Within ωB97X-D3(BJ), the reactant complex of the gas-phase oxidative addition RhCp(CO) + PH3 → RhH(PH2)Cp(CO) (singlet) is found to have a d(P–H) for the bond broken by the reaction of 1.41 angstrom, a P-H Mayer bond order (bond broken by the reaction) of 0.93, a r(Rh–P) for the bond made in the reaction of 2.20 angstrom, a MBO of the Rh–P bond that forms in the reaction of 0.93, a r(Rh–H) for the bond made in the reaction of 3.15 angstrom and a MBO of the Rh–H bond that forms in the reaction of 0.00.